{"compound": "ilmenite-type zinc metasilicate", "space_group": "R-3, #148", "method": "DFT (PBEsol)", "formation energy [eV per atom]": -2.28, "measured": "ZnSiO3 (orthorhombic, Pbca): formation enthalpy = -1232 kJ/mol"}
{"compound": "Ca2Zn2GeSn", "space_group": "P-6m2", "method": "HSE06 hybrid DFT", "formation energy [eV per atom]": -0.52}
{"compound": "Ti2PtAg", "space_group": "P4/mmm, #123", "method": "optB86b-vdW", "formation energy [eV per atom]": -0.41}
{"compound": "BaZrAg", "space_group": "P4/nmm, #129", "method": "BLYP", "remark": "doubtful: it relaxed to a cell whose proportions differ from the given one's by over 8%", "formation energy [eV per atom]": -0.04}
{"compound": "CoPtNiAl3", "space_group": "P4mm, #99", "method": "DFT (PBEsol)", "formation energy [eV per atom]": -0.74}
{"compound": "Mg2ZnBN3", "space_group": "P6_3/mmc, #194", "method": "r2SCAN meta-GGA", "formation energy [eV per atom]": -0.86}
{"compound": "Na6OS2", "space_group": "P-3m1, #164", "method": "HSE06 hybrid DFT", "formation energy [eV per atom]": -1.11}
{"compound": "Mn3ZnS2Te2", "space_group": "R3m, #160", "method": "PET-OMat-S (machine-learned potential)", "remark": "not the ground state", "formation energy [eV per atom]": -0.36}